First-principles data

Calculations on Y2MnC2 (C2/m) with r2SCAN yield an elastic stiffness constant C<sub>46</sub> of -6.7 GPa. With r2SCAN+U, we obtain for GeVMoO<sub>6</sub> (Pc) an elastic stiffness constant C<sub>46</sub> of 5.3 GPa. Calculations on KCuS (Pnma) with r2SCAN+rVV10 yield an elastic stiffness constant C<sub>11</sub> of 20.8 GPa, an elastic stiffness constant C<sub>12</sub> of 16.9 GPa, an elastic stiffness constant C<sub>13</sub> of 19.1 GPa, an elastic stiffness constant C<sub>22</sub> of 39.6 GPa, an elastic stiffness constant C<sub>23</sub> of 18.1 GPa and an elastic stiffness constant C<sub>33</sub> of 21.1 GPa. Calculations on CeB2O4F (Pbca) with r2SCAN+U yield an elastic stiffness constant C<sub>44</sub> of 61.4 GPa, an elastic stiffness constant C<sub>55</sub> of 14.6 GPa and an elastic stiffness constant C<sub>66</sub> of 22.4 GPa. With r2SCAN, we obtain for Y<sub>3</sub>GaSi<sub>3</sub> (Imm2) an elastic stiffness constant C<sub>11</sub> of 198 GPa, an elastic stiffness constant C<sub>12</sub> of 64.9 GPa, an elastic stiffness constant C<sub>13</sub> of 35.1 GPa, an elastic stiffness constant C<sub>22</sub> of 148 GPa, an elastic stiffness constant C<sub>23</sub> of 39.9 GPa and an elastic stiffness constant C<sub>33</sub> of 208 GPa. With r2SCAN, we obtain for Mn<sub>3</sub>S<sub>4</sub> (P-1) an elastic stiffness constant C<sub>11</sub> of 93.1 GPa, an elastic stiffness constant C<sub>12</sub> of 42.6 GPa, an elastic stiffness constant C<sub>13</sub> of 31.6 GPa, an elastic stiffness constant C<sub>22</sub> of 130 GPa, an elastic stiffness constant C<sub>23</sub> of 37.9 GPa and an elastic stiffness constant C<sub>33</sub> of 91.1 GPa. Calculations on CuMn2(PO4)3 (P-1) with r2SCAN+U yield an elastic stiffness constant C<sub>44</sub> of 49.8 GPa, an elastic stiffness constant C<sub>55</sub> of 39.2 GPa, an elastic stiffness constant C<sub>66</sub> of 57.5 GPa, an elastic stiffness constant C<sub>14</sub> of 6.5 GPa, an elastic stiffness constant C<sub>15</sub> of -9.7 GPa and an elastic stiffness constant C<sub>16</sub> of 3.8 GPa. With r2SCAN+rVV10, we obtain for Ba<sub>4</sub>SnTe<sub>5</sub> (I4/mmm) an elastic stiffness constant C<sub>11</sub> of 58.8 GPa, an elastic stiffness constant C<sub>12</sub> of 34.6 GPa, an elastic stiffness constant C<sub>13</sub> of 8.7 GPa, an elastic stiffness constant C<sub>33</sub> of 83.5 GPa, an elastic stiffness constant C<sub>44</sub> of 10.4 GPa and an elastic stiffness constant C<sub>66</sub> of 38.4 GPa.